DFT results

With r²SCAN, we obtain for an O atom (bonded to 1 Ga and 3 Zn; 3.88 Å from the defect) at interstitial H (charge -1; as a hydroxyl; nearest metals Zn at 2.6 Å, Ga at 2.6 Å, Zn at 2.7 Å, Zn at 2.8 Å and Ga at 2.9 Å) in amorphous gallium zinc oxide with an atomic Ga:Zn ratio of 1:1 (remark: not checked against measurements; a learned potential made the glass; metals trap two of the electrons; without the cell's charged background, about 0.2 eV higher per unit of positive charge; with the core hole its sign may differ) an initial-state O 1s binding-energy shift (relative to its element's mean in the defect-free film) of -0.09 eV and an initial-state O 1s binding-energy shift (relative to the same atom without the defect) of -0.11 eV. Calculations on an O atom (bonded to 2 In, 1 Ga and 1 Zn; 3.32 Å from the defect) at an O vacancy holding one H (charge -1; as H on metal; the missing O was bonded to 1 In, 1 Ga and 1 Zn; nearest metals Zn at 1.5 Å, Ga at 1.8 Å, In at 2.0 Å, Ga at 2.7 Å and Zn at 3.5 Å) in amorphous In-Ga-Zn oxide (In:Ga:Zn = 2:1:1) with r²SCAN (remark: not checked against measurements; a learned potential made the glass; the structure isn't a minimum in HSE06; it may ionize in a larger cell; metals trap two of the electrons, and in HSE06 such forms are almost never as stable as charge +1; without the cell's charged background, about 0.2 eV higher per unit of positive charge; with the core hole its sign may differ) yield an initial-state O 1s binding-energy shift (relative to its element's mean in the defect-free film) of 0.10 eV and an initial-state O 1s binding-energy shift (relative to the same atom without the defect) of -0.10 eV. Calculations on an O atom (bonded to 4 Zn; 3.98 Å from the defect) at interstitial H (charge -1; as a hydroxyl; nearest metals Zn at 2.3 Å, Zn at 2.3 Å, Zn at 2.4 Å, Zn at 2.6 Å and Zn at 2.9 Å) in amorphous gallium zinc oxide with an atomic Ga:Zn ratio of 1:5 with r²SCAN (remark: not checked against measurements; a learned potential made the glass; it may ionize in a larger cell; metals trap two of the electrons, and in HSE06 such forms are almost never as stable as charge +1; includes a lasting rearrangement of the glass; without the cell's charged background, about 0.2 eV higher per unit of positive charge; with the core hole its sign may differ) yield an initial-state O 1s binding-energy shift (relative to its element's mean in the defect-free film) of 0.07 eV and an initial-state O 1s binding-energy shift (relative to the same atom without the defect) of 0.17 eV. Calculations on an O atom (bonded to 1 In and 2 Ga; 3.90 Å from the defect) at an O vacancy holding one H (charge +1; as H on metal; the missing O was bonded to 3 Ga; nearest metals Ga at 1.5 Å, Ga at 1.9 Å, Ga at 3.4 Å, Ga at 3.6 Å and Ga at 3.6 Å) in amorphous In-Ga oxide (In:Ga = 1:5) with r²SCAN (remark: not checked against measurements; a learned potential made the glass; includes a lasting rearrangement of the glass; without the cell's charged background, about 0.2 eV higher per unit of positive charge; with the core hole its sign may differ) yield an initial-state O 1s binding-energy shift (relative to its element's mean in the defect-free film) of 0.18 eV and an initial-state O 1s binding-energy shift (relative to the same atom without the defect) of -0.03 eV. With r²SCAN, we obtain for an O atom (bonded to 4 In; 3.74 Å from the defect) at an O vacancy (charge 0; the missing O was bonded to 3 In; nearest metals In at 1.6 Å, In at 2.2 Å, In at 2.6 Å, In at 2.8 Å and Ga at 3.0 Å) in amorphous indium gallium oxide with an atomic In:Ga ratio of 3:1 (remark: not checked against measurements; a learned potential made the glass; with the core hole its sign may differ) an initial-state O 1s binding-energy shift (relative to its element's mean in the defect-free film) of -0.58 eV and an initial-state O 1s binding-energy shift (relative to the same atom without the defect) of -0.04 eV. Calculations on an O atom (bonded to 3 Ga; 2.92 Å from the defect) at an O vacancy (charge 0; the missing O was bonded to 3 Ga; nearest metals Ga at 1.4 Å, Ga at 1.5 Å, Ga at 2.3 Å, Ga at 3.3 Å and Ga at 3.3 Å) in Ga₂O₃ in the amorphous phase with r²SCAN (remark: not checked against measurements; a learned potential made the glass; with the core hole its sign may differ) yield an initial-state O 1s binding-energy shift (relative to its element's mean in the defect-free film) of 0.02 eV and an initial-state O 1s binding-energy shift (relative to the same atom without the defect) of -0.17 eV. Calculations on an O atom (bonded to 2 Ga and 1 Zn; 3.40 Å from the defect) at interstitial H (charge -1; as H on metal; nearest metals Ga at 1.6 Å, Ga at 2.6 Å, Ga at 2.7 Å, Ga at 2.8 Å and Zn at 2.9 Å) in amorphous gallium zinc oxide with an atomic Ga:Zn ratio of 5:1 with r²SCAN (remark: not checked against measurements; a learned potential made the glass; usually not the lowest form at this charge; without the cell's charged background, about 0.2 eV higher per unit of positive charge; with the core hole its sign may differ) yield an initial-state O 1s binding-energy shift (relative to its element's mean in the defect-free film) of -0.03 eV and an initial-state O 1s binding-energy shift (relative to the same atom without the defect) of 0.23 eV. Calculations on an O atom (bonded to 1 In and 2 Ga; 2.74 Å from the defect) at an O vacancy (charge 0; the missing O was bonded to 2 In, 1 Ga and 1 Zn; nearest metals Zn at 1.7 Å, In at 2.1 Å, In at 2.1 Å, Ga at 2.5 Å and In at 3.3 Å) in amorphous InGaZnO_x (In/Ga/Zn molar ratio 1/2/1) with r²SCAN (remark: not checked against measurements; a learned potential made the glass; with the core hole its sign may differ) yield an initial-state O 1s binding-energy shift (relative to its element's mean in the defect-free film) of 0.37 eV and an initial-state O 1s binding-energy shift (relative to the same atom without the defect) of 0.29 eV. Calculations on an O atom (bonded to 4 In; 3.52 Å from the defect) at an O vacancy with one H 4.0 Å away (charge -1; as H on metal; the missing O was bonded to 4 In; the metals nearest to the vacant site are In at 1.7 Å, In at 1.9 Å, In at 2.0 Å, Zn at 3.7 Å and Ga at 3.8 Å) in amorphous InGaZnO_x (In/Ga/Zn molar ratio 4/1/1) with r²SCAN (remark: not checked against measurements; a learned potential made the glass; metals trap two of the electrons, and in HSE06 such forms are almost never as stable as charge +1; without the cell's charged background, about 0.2 eV higher per unit of positive charge; with the core hole its sign may differ) yield an initial-state O 1s binding-energy shift (relative to its element's mean in the defect-free film) of 0.04 eV and an initial-state O 1s binding-energy shift (relative to the same atom without the defect) of -0.31 eV. With r²SCAN, we obtain for an O atom (bonded to 3 Ga; 2.93 Å from the defect) at an O vacancy holding two H (charge +2; as one H on metal and a hydroxyl; the missing O was bonded to 2 Ga and 1 Zn; nearest metals Ga at 1.8 Å, Ga at 1.9 Å, Zn at 3.2 Å, Ga at 3.4 Å and Ga at 3.5 Å) in amorphous gallium zinc oxide with an atomic Ga:Zn ratio of 2:1 (remark: not checked against measurements; a learned potential made the glass; without the cell's charged background, about 0.2 eV higher per unit of positive charge; with the core hole its sign may differ) an initial-state O 1s binding-energy shift (relative to its element's mean in the defect-free film) of 0.28 eV and an initial-state O 1s binding-energy shift (relative to the same atom without the defect) of 0.10 eV. Calculations on an O atom (neighbours Ga at 1.91 Å (which has 5 O), In at 2.06 Å (6 O), In at 2.18 Å (6 O), In at 2.32 Å (6 O); 2.36 Å from the defect) at an O vacancy (charge +2; the missing O was bonded to 3 In and 1 Zn; nearest metals In at 2.3 Å, In at 2.3 Å, Zn at 2.5 Å, In at 2.5 Å and Ga at 3.4 Å) in amorphous In-Ga-Zn oxide (In:Ga:Zn = 3:2:1) with r²SCAN (remark: not checked against measurements; a learned potential made the glass; includes a lasting rearrangement of the glass; without the cell's charged background, about 0.2 eV higher per unit of positive charge; with the core hole its sign may differ) yield an initial-state O 1s binding-energy shift (relative to its element's mean in the defect-free film) of 0.08 eV and an initial-state O 1s binding-energy shift (relative to the same atom without the defect) of 0.35 eV. Calculations on an O atom (bonded to 3 In; 2.69 Å from the defect) at an O vacancy (charge +2; the missing O was bonded to 2 In and 1 Ga; nearest metals In at 2.2 Å, In at 2.2 Å, Ga at 2.9 Å, In at 3.1 Å and Ga at 3.2 Å) in amorphous In-Ga oxide (In:Ga = 2:1) with r²SCAN (remark: not checked against measurements; a learned potential made the glass; without the cell's charged background, about 0.2 eV higher per unit of positive charge; with the core hole its sign may differ) yield an initial-state O 1s binding-energy shift (relative to its element's mean in the defect-free film) of 0.10 eV and an initial-state O 1s binding-energy shift (relative to the same atom without the defect) of 0.14 eV. With r²SCAN, we obtain for an O atom (bonded to 3 In and 1 Ga; 2.60 Å from the defect) at an O vacancy with one H 2.8 Å away (charge -1; as H on metal; the missing O was bonded to 3 In and 1 Ga; the metals nearest to the vacant site are Ga at 1.4 Å, In at 2.0 Å, In at 2.5 Å, In at 3.6 Å and Ga at 3.9 Å) in amorphous InGaZnO_x (In/Ga/Zn molar ratio 3/1/1) (remark: not checked against measurements; a learned potential made the glass; metals trap two of the electrons, and in HSE06 such forms are almost never as stable as charge +1; without the cell's charged background, about 0.2 eV higher per unit of positive charge; with the core hole its sign may differ) an initial-state O 1s binding-energy shift (relative to its element's mean in the defect-free film) of 0.16 eV and an initial-state O 1s binding-energy shift (relative to the same atom without the defect) of 0.13 eV. Calculations on an O atom (of a hydroxyl; neighbours Ga at 1.88 Å (which has 4 O), In at 2.10 Å (6 O); H at 0.974 Å; 0.97 Å from the defect) at interstitial H (charge -1; as a hydroxyl; nearest metals Ga at 2.5 Å, Ga at 2.6 Å, In at 2.8 Å, Ga at 2.8 Å and Ga at 3.6 Å) in amorphous InGaZnO_x (In/Ga/Zn molar ratio 1/4/1) with r²SCAN (remark: not checked against measurements; a learned potential made the glass; metals trap two of the electrons, and in HSE06 such forms are almost never as stable as charge +1; without the cell's charged background, about 0.2 eV higher per unit of positive charge; with the core hole its sign may differ) yield an initial-state O 1s binding-energy shift (relative to its element's mean in the defect-free film) of 0.31 eV and an initial-state O 1s binding-energy shift (relative to the same atom without the defect) of 0.54 eV. Calculations on an O atom (bonded to 2 In and 2 Zn; 2.81 Å from the defect) at an O vacancy holding two H (charge 0; as two H on metals; the missing O was bonded to 2 In and 2 Zn; nearest metals Zn at 2.1 Å, In at 2.3 Å, In at 2.5 Å, In at 3.0 Å and Zn at 3.3 Å) in amorphous In-Zn oxide (In:Zn = 2:1) with r²SCAN (remark: not checked against measurements; a learned potential made the glass; includes a lasting rearrangement of the glass; with the core hole its sign may differ) yield an initial-state O 1s binding-energy shift (relative to its element's mean in the defect-free film) of 0.27 eV and an initial-state O 1s binding-energy shift (relative to the same atom without the defect) of 0.33 eV. Calculations on an O atom (bonded to 1 In and 3 Zn; 2.76 Å from the defect) at interstitial H (charge -1; as a hydroxyl; nearest metals Ga at 2.5 Å, Zn at 2.5 Å, In at 3.0 Å, In at 3.0 Å and Ga at 3.0 Å) in amorphous InGaZnO_x (In/Ga/Zn molar ratio 1/3/6) with r²SCAN (remark: not checked against measurements; a learned potential made the glass; it may ionize in a larger cell; metals trap two of the electrons, and in HSE06 such forms are almost never as stable as charge +1; without the cell's charged background, about 0.2 eV higher per unit of positive charge; with the core hole its sign may differ) yield an initial-state O 1s binding-energy shift (relative to its element's mean in the defect-free film) of -0.42 eV and an initial-state O 1s binding-energy shift (relative to the same atom without the defect) of -0.13 eV. With r²SCAN, we obtain for an O atom (bonded to 1 In and 3 Ga; 2.80 Å from the defect) at an O vacancy with one H 2.8 Å away (charge -1; as H on metal; the missing O was bonded to 3 In; the metals nearest to the vacant site are In at 1.9 Å, In at 2.0 Å, In at 2.5 Å, In at 3.1 Å and In at 3.2 Å) in amorphous InGaZnO_x (In/Ga/Zn molar ratio 4/2/3) (remark: not checked against measurements; a learned potential made the glass; metals trap two of the electrons, and in HSE06 such forms are almost never as stable as charge +1; without the cell's charged background, about 0.2 eV higher per unit of positive charge; with the core hole its sign may differ) an initial-state O 1s binding-energy shift (relative to its element's mean in the defect-free film) of 0.44 eV and an initial-state O 1s binding-energy shift (relative to the same atom without the defect) of -0.30 eV. With r²SCAN, we obtain for an O vacancy holding two H (charge +2) in amorphous InGaZnO_x (In/Ga/Zn molar ratio 3/1/2) (remark: not checked against measurements; a learned potential made the glass; without the cell's charged background, about 0.2 eV higher per unit of positive charge; with the core hole its sign may differ; some sites include a lasting rearrangement of the glass) an initial-state O 1s binding-energy shift (averaged over the O other than a hydroxyl's within 4 Å of the defect, relative to the same atoms without it, mean over 7 sites) of 0.13 eV, an initial-state O 1s binding-energy shift (averaged over the O other than a hydroxyl's within 4 Å of the defect, relative to the same atoms without it, lowest of 7 sites) of -0.05 eV and an initial-state O 1s binding-energy shift (averaged over the O other than a hydroxyl's within 4 Å of the defect, relative to the same atoms without it, highest of 7 sites) of 0.19 eV. Calculations on an O atom (bonded to 2 In and 1 Ga; 3.86 Å from the defect) at interstitial H (charge +1; as a hydroxyl; nearest metals Ga at 2.4 Å, Ga at 2.5 Å, In at 2.6 Å, Ga at 2.9 Å and In at 3.3 Å) in amorphous indium gallium oxide with an atomic In:Ga ratio of 1:2 with r²SCAN (remark: not checked against measurements; a learned potential made the glass; includes a lasting rearrangement of the glass; without the cell's charged background, about 0.2 eV higher per unit of positive charge; with the core hole its sign may differ) yield an initial-state O 1s binding-energy shift (relative to its element's mean in the defect-free film) of -0.49 eV and an initial-state O 1s binding-energy shift (relative to the same atom without the defect) of -0.07 eV. With r²SCAN, we obtain for an O atom (bonded to 2 In, 1 Ga and 1 Zn; to 2 In and 1 Ga without the defect; 3.66 Å from the defect) at an O vacancy holding one H (charge -1; as H on metal; the missing O was bonded to 1 In and 3 Zn; nearest metals Zn at 1.7 Å, In at 1.8 Å, Zn at 2.2 Å, Zn at 2.5 Å and Zn at 3.5 Å) in amorphous InGaZnO_x (In/Ga/Zn molar ratio 1/1/2) (remark: not checked against measurements; a learned potential made the glass; it may ionize in a larger cell; metals trap two of the electrons, and in HSE06 such forms are almost never as stable as charge +1; without the cell's charged background, about 0.2 eV higher per unit of positive charge; with the core hole its sign may differ) an initial-state O 1s binding-energy shift (relative to its element's mean in the defect-free film) of -0.24 eV and an initial-state O 1s binding-energy shift (relative to the same atom without the defect) of -0.16 eV. Calculations on an O atom (bonded to 2 In and 2 Zn; 2.80 Å from the defect) at an O vacancy with one H 3.5 Å away (charge -1; as H on metal; the missing O was bonded to 2 In and 1 Zn; the metals nearest to the vacant site are In at 1.6 Å, Zn at 1.7 Å, Zn at 1.8 Å, In at 3.6 Å and Zn at 4.0 Å) in amorphous InGaZnO_x (In/Ga/Zn molar ratio 2/1/2) with r²SCAN (remark: not checked against measurements; a learned potential made the glass; metals trap two of the electrons, and in HSE06 such forms are almost never as stable as charge +1; without the cell's charged background, about 0.2 eV higher per unit of positive charge; with the core hole its sign may differ) yield an initial-state O 1s binding-energy shift (relative to its element's mean in the defect-free film) of -0.10 eV and an initial-state O 1s binding-energy shift (relative to the same atom without the defect) of 0.06 eV. Calculations on an O atom (bonded to 1 In and 3 Ga; to 1 In and 2 Ga without the defect; 2.33 Å from the defect) at interstitial H (charge -1; as H on metal; nearest metals Ga at 1.5 Å, Ga at 1.7 Å, Ga at 2.9 Å, In at 3.0 Å and In at 3.3 Å) in amorphous indium gallium oxide with an atomic In:Ga ratio of 1:1 with r²SCAN (remark: not checked against measurements; a learned potential made the glass; usually not the lowest form at this charge; without the cell's charged background, about 0.2 eV higher per unit of positive charge; with the core hole its sign may differ) yield an initial-state O 1s binding-energy shift (relative to its element's mean in the defect-free film) of -0.52 eV and an initial-state O 1s binding-energy shift (relative to the same atom without the defect) of -0.04 eV. With r²SCAN, we obtain for an O atom (bonded to 4 Zn; 3.30 Å from the defect) at interstitial H (charge +1; as a hydroxyl; nearest metals Zn at 2.3 Å, Zn at 2.4 Å, Zn at 2.6 Å, Zn at 2.7 Å and Zn at 2.8 Å) in amorphous indium zinc oxide with an atomic In:Zn ratio of 1:5 (remark: not checked against measurements; a learned potential made the glass; includes a lasting rearrangement of the glass; without the cell's charged background, about 0.2 eV higher per unit of positive charge; with the core hole its sign may differ) an initial-state O 1s binding-energy shift (relative to its element's mean in the defect-free film) of -0.20 eV and an initial-state O 1s binding-energy shift (relative to the same atom without the defect) of 0.16 eV. With r²SCAN, we obtain for an O atom (bonded to 4 In; 3.20 Å from the defect) at interstitial H (charge +1; as a hydroxyl; nearest metals Ga at 2.5 Å, In at 2.6 Å, In at 2.6 Å, In at 2.9 Å and In at 3.1 Å) in amorphous InGaZnO_x (In/Ga/Zn molar ratio 5/1/3) (remark: not checked against measurements; a learned potential made the glass; without the cell's charged background, about 0.2 eV higher per unit of positive charge; with the core hole its sign may differ) an initial-state O 1s binding-energy shift (relative to its element's mean in the defect-free film) of 0.36 eV and an initial-state O 1s binding-energy shift (relative to the same atom without the defect) of 0.17 eV. Calculations on an O atom (bonded to 1 In, 1 Ga and 1 Zn; 3.83 Å from the defect) at an O vacancy with one H 3.7 Å away (charge -1; as H on metal; the missing O was bonded to 1 In, 1 Ga and 2 Zn; the metals nearest to the vacant site are Ga at 1.2 Å, Ga at 1.7 Å, Ga at 2.8 Å, Zn at 3.0 Å and In at 3.3 Å) in amorphous InGaZnO₄ quenched at 3 K/ps with r²SCAN (remark: not checked against measurements; a learned potential made the glass; it may ionize in a larger cell; metals trap two of the electrons, and in HSE06 such forms are almost never as stable as charge +1; without the cell's charged background, about 0.2 eV higher per unit of positive charge; with the core hole its sign may differ) yield an initial-state O 1s binding-energy shift (relative to its element's mean in the defect-free film) of -0.26 eV and an initial-state O 1s binding-energy shift (relative to the same atom without the defect) of 0.10 eV. Calculations on an O atom (bonded to 2 In and 2 Zn; 2.60 Å from the defect) at an O vacancy with two H 4.1 and 4.2 Å away (charge 0; as two H on metals; the missing O was bonded to 4 In; the metals nearest to the vacant site are In at 2.3 Å, In at 2.6 Å, In at 2.6 Å, In at 2.8 Å and Zn at 3.0 Å) in amorphous indium zinc oxide with an atomic In:Zn ratio of 1:2 with r²SCAN (remark: not checked against measurements; a learned potential made the glass; with the core hole its sign may differ) yield an initial-state O 1s binding-energy shift (relative to its element's mean in the defect-free film) of 0.43 eV and an initial-state O 1s binding-energy shift (relative to the same atom without the defect) of -0.33 eV. With r²SCAN, we obtain for an O atom (bonded to 3 Ga; 3.62 Å from the defect) at an O vacancy (charge +2; the missing O was bonded to 1 Ga and 2 Zn; nearest metals Zn at 2.0 Å, Ga at 2.0 Å, Zn at 2.2 Å, Ga at 3.2 Å and Zn at 3.2 Å) in amorphous gallium zinc oxide with an atomic Ga:Zn ratio of 1:2 (remark: not checked against measurements; a learned potential made the glass; includes a lasting rearrangement of the glass; without the cell's charged background, about 0.2 eV higher per unit of positive charge; with the core hole its sign may differ) an initial-state O 1s binding-energy shift (relative to its element's mean in the defect-free film) of 0.79 eV and an initial-state O 1s binding-energy shift (relative to the same atom without the defect) of 0.44 eV. Calculations on an O atom (bonded to 1 In and 2 Ga; 4.00 Å from the defect) at an O vacancy holding one H (charge +1; as H on metal; the missing O was bonded to 1 In, 1 Ga and 1 Zn; nearest metals In at 1.7 Å, Zn at 2.1 Å, Ga at 2.4 Å, In at 3.2 Å and In at 3.4 Å) in amorphous InGaZnO_x (In/Ga/Zn molar ratio 2/3/1) with r²SCAN (remark: not checked against measurements; a learned potential made the glass; includes a lasting rearrangement of the glass; without the cell's charged background, about 0.2 eV higher per unit of positive charge; with the core hole its sign may differ) yield an initial-state O 1s binding-energy shift (relative to its element's mean in the defect-free film) of -0.36 eV and an initial-state O 1s binding-energy shift (relative to the same atom without the defect) of 0.01 eV. With r²SCAN, we obtain for an O atom (bonded to 3 Ga and 1 Zn; 3.63 Å from the defect) at interstitial H (charge +1; as a hydroxyl; nearest metals Zn at 2.3 Å, In at 2.6 Å, Ga at 2.8 Å, Zn at 2.9 Å and Ga at 2.9 Å) in amorphous InGaZnO_x (In/Ga/Zn molar ratio 1/3/2) (remark: not checked against measurements; a learned potential made the glass; includes a lasting rearrangement of the glass; without the cell's charged background, about 0.2 eV higher per unit of positive charge; with the core hole its sign may differ) an initial-state O 1s binding-energy shift (relative to its element's mean in the defect-free film) of 0.11 eV and an initial-state O 1s binding-energy shift (relative to the same atom without the defect) of -0.01 eV.